- tetragonal Ba4As2O (space group I4mm): HSE06 calculated energy band gap 1.2 eV